Simulation summary

We ran PET-OMAD-S (machine-learned potential) on In3Al2P2N2As in Pm and found that its longitudinal speed of sound in a polycrystal is 5.329 km/s, its transverse speed of sound in a polycrystal is 2.753 km/s and its elastic Debye temperature is 341.7 K.

We ran DFT-PBEsol on CaLa2Ag3Au3 in P-62m and found that its longitudinal speed of sound in a polycrystal is 2.976 km/s, its transverse speed of sound in a polycrystal is 1.231 km/s and its elastic Debye temperature is 145.7 K.